Calculated properties

r2SCAN run on (1 0 0) tetragonal GeO2 surface, 4.4-Å-thick slab finished: surface energy = 1.18 J/m2
SOGGA run on (1 0 0) Sr2Pt2Pd2P3 surface (#119), 8.3-Å-thick slab (remark: doubtful: it includes the strain energy of another functional's geometry) finished: surface energy = 1.34 J/m2
r2SCAN+rVV10 run on (1 0 0) TiV6Mn2 surface (#12), 13.2-Å-thick slab finished: surface energy = 3.63 J/m2
PET-OMat-S (machine-learned potential) run on Ba2NiF6 (P-3m1), (0001) surface, 9.0 Å film finished: surface energy = 0.37 J/m2
PET-OMat-S (machine-learned potential) run on Fe3B2 (P4/mbm), (101) surface, 6.3 Å film finished: surface energy = 2.78 J/m2
r2SCAN+rVV10 run on Nb5VW4 (P4/mmm), (101) surface, 9.4 Å film finished: surface energy = 3.62 J/m2
PET-OMat-S (machine-learned potential) run on (1 0 0) Nb3AsP2 surface (#43), 3.6-Å-thick slab finished: surface energy = 1.88 J/m2
r2SCAN+SOC run on WMoPt4 (P4/mmm), (110) surface, 3.9 Å film (remark: doubtful: it includes the strain energy of another functional's geometry) finished: surface energy = 2.53 J/m2
PET-OMAD-S (machine-learned potential) run on (1 0 0) Ru3Ga2Al surface (#65), 8.4-Å-thick slab finished: surface energy = 1.96 J/m2
PET-OMat-S (machine-learned potential) run on (1 0 0) La4HfAs5 surface (#79), 9.4-Å-thick slab finished: surface energy = 0.81 J/m2
PBEsol run on (0 0 1) ScFe4As2 surface (#136), 9.3-Å-thick slab finished: surface energy = 2.11 J/m2
MACE-MPA-0+D3(BJ) (machine-learned potential) run on (10-10) LaInO3 surface (#194), 13.2-Å-thick slab finished: surface energy = 0.99 J/m2
HISS run on (1 1 0) Mg2Rh surface (#63), 12.4-Å-thick slab (remark: doubtful: it includes the strain energy of another functional's geometry) finished: surface energy = 1.41 J/m2
PET-OMat-S (machine-learned potential) run on (0 1 0) Zr2CrN3 surface (#71), 4.5-Å-thick slab finished: surface energy = 0.87 J/m2
SG4 run on (0 1 0) ordered GeS0.4Se0.4Te0.2 surface (#8), 3.9-Å-thick slab (remark: doubtful: it includes the strain energy of another functional's geometry) finished: surface energy = 0.24 J/m2
AM05 run on (1 0 0) Pt4Ni3Sn surface (#139), 9.7-Å-thick slab (remark: doubtful: it includes the strain energy of another functional's geometry) finished: surface energy = 2.20 J/m2
r2SCAN run on (11-20) RbBrF2 surface (#166), 6.8-Å-thick slab finished: surface energy = 0.16 J/m2
LDA run on MnAgZn (P4/nmm), (110) surface, 3.9 Å film (remark: doubtful: it includes the strain energy of another functional's geometry) finished: surface energy = 1.83 J/m2
r2SCAN run on (1 0 1) ε-Ti2N surface, 7.7-Å-thick slab finished: surface energy = 2.74 J/m2
PBEsol run on (0 1 0) InBi surface (#59), 11.3-Å-thick slab (remark: doubtful) finished: surface energy = 0.42 J/m2
r2SCAN run on Pd3NiSb8 (R-3), (0001) surface, 7.4 Å film finished: surface energy = 0.94 J/m2
vdW-DF2 run on (10-10) MgScAu2 surface (#194), 11.8-Å-thick slab (remark: doubtful: it includes the strain energy of another functional's geometry) finished: surface energy = 1.31 J/m2
r2SCAN run on (1 0 0) Ag8As surface (#139), 17.3-Å-thick slab finished: surface energy = 1.02 J/m2
r2SCAN run on (0 1 0) Zr2Ta2MoC5 surface (#44), 6.8-Å-thick slab finished: surface energy = 1.53 J/m2
r2SCAN run on (0 0 1) Cs2HgBr surface (#63), 5.2-Å-thick slab finished: surface energy = 0.17 J/m2
HSE06 run on (11-20) KLiHgF6 surface (#149), 5.4-Å-thick slab (remark: doubtful: it includes the strain energy of another functional's geometry) finished: surface energy = 0.02 J/m2
r2SCAN+D3(BJ)-ATM+SOC run on (1 1 0) CaYIr surface (#216), 16.6-Å-thick slab (remark: doubtful: it includes the strain energy of another functional's geometry) finished: surface energy = 1.13 J/m2
r2SCAN run on (0 1 0) Nb2Te3 surface (#12), 7.3-Å-thick slab (remark: doubtful: it includes the strain energy of another functional's geometry) finished: surface energy = 0.72 J/m2
r2SCAN run on (1 0 0) Ca2Ir2In surface (#127), 13.7-Å-thick slab finished: surface energy = 1.13 J/m2
SevenNet-l3i5 (machine-learned potential) run on (11-20) W2MoSiC4 surface (#156), 6.2-Å-thick slab (remark: doubtful: the cells may differ in a second way, such as a distortion that only some of them made, so their differences needn't come from the stated change) finished: surface energy = 1.62 J/m2
HSE06 run on (0001) Pu2TaRh9 surface (#164), 20.4-Å-thick slab (remark: doubtful: it includes the strain energy of another functional's geometry) finished: surface energy = 1.36 J/m2
TM run on (1 0 0) Ca2Au2Cu surface (#71), 6.3-Å-thick slab (remark: doubtful: it includes the strain energy of another functional's geometry) finished: surface energy = 1.10 J/m2